Simulation summary

Compound  Space group  System  Functional  Remark  Electron effective mass [m_e]
Sr4MgZnSb4  Cm  -0.75% biaxial strain in the (001) plane  r²SCAN  -  0.30
ScYLi₂Te₄  Imma, no. 74  -  EV93  -  0.47
C₂₆H₈F₄N₄S₂  P2₁/c, no. 14  -  LDA  doubtful: the gap is so narrow that the bands may be inverted  2.35
InHg₂LiSe₂S₂  P4̄, no. 81  (001)-plane biaxial strain: +1%  r²SCAN  -  0.14
AgRbCs₄O₂Se  P4/mmm, no. 123  -  GGA-PBEsol  -  0.47
MgCd₇S₆Se₂  P3m1, no. 156  -  r²SCAN  -  0.16
orthorhombic GeSe  -  uniaxial [010] strain of +1.5%  rev-vdW-DF2  -  0.23
wurtz-kesterite ZnCu₂SiS₄  -  uniaxial [100] strain of -0.5%  r²SCAN  -  0.24
Pb₂SeTe  -  two-dimensional structure  LDA  doubtful  0.16
PtK₂Br₆  P4/mnc, no. 128  -  GGA-PBEsol  doubtful  0.66
LaBaBS₄  C2/m, no. 12  -  GGA-PBEsol  -  0.79
KCsTeSe  P3m1, no. 156  using the CsRbTeSe cell parameters  rSCAN  -  0.34